First-principles data

Formula  Space group  Case  Method  Remark  Absolute Seebeck coefficient S(T = 300 K) at doping level N = 1e+18 cm⁻³ [μV/K]  Absolute Seebeck coefficient S(T = 300 K) at doping level N = 1e+19 cm⁻³ [μV/K]  Absolute Seebeck coefficient S(T = 300 K) at doping level N = 1e+20 cm⁻³ [μV/K]  Absolute Seebeck coefficient S(T = 300 K) at doping level N = 1e+21 cm⁻³ [μV/K]
monazite-type CaSeO4  P21/c  holes  r2SCAN + SOC  The holes are so heavy that they may hop rather than move in bands, which the calculation assumes  764  565  368  174
reidite (zirconium silicate)  I4_1/a  electrons in the conduction band  r2SCAN + SOC  The electrons are so heavy that they may hop rather than move in bands, which the calculation assumes  -803  -605  -406  -207
ErAlGe (erbium aluminum germanide)  Cmcm  hole transport  r2SCAN + SOC  The undoped crystal's own electrons and holes change the coefficient by 10 μV/K or more up to 10²¹ per cm³ at 300 K, up to 10²¹ at 600 K and up to 10²¹ at 900 K, and the second set's often at heavier doping and lower temperature too. Those values hang on the overlap, and on giving electrons and holes the same relaxation time. r2SCAN can close a real gap  7  7  7  7
Ba2InO3F  P4/nmm  hole transport  r2SCAN + SOC  -  558  360  162  25
CuInTiS4  Imma  holes  r2SCAN + SOC  The undoped crystal's own electrons and holes change the coefficient by 10 μV/K or more up to 10¹⁹ per cm³ at 300 K, up to 10²⁰ at 600 K and up to 10²¹ at 900 K, and the second set's often at heavier doping and lower temperature too. Those values hang on the gap, and on giving electrons and holes the same relaxation time. r2SCAN can close a real gap. HSE06 gives these bands a gap of 0.58 eV  39  114  111  76
rock-salt ZrC  Fm-3m  holes  r2SCAN + SOC  The undoped crystal's own electrons and holes change the coefficient by 10 μV/K or more up to 10²¹ per cm³ at 300 K, up to 10²¹ at 600 K and up to 10²¹ at 900 K, and the second set's often at heavier doping and lower temperature too. Those values, of which some even have their sign reversed, hang on the overlap, and on giving electrons and holes the same relaxation time. r2SCAN can close a real gap. HSE06 gives these bands no gap  -10  -9  -9  1
HfSeS  P3m1  hole transport  HSE06 + SOC  -  412  223  95  34
Bi2AsS2  C2/m  electrons in the conduction band  HSE06 + SOC  -  -171  -227  -86  -27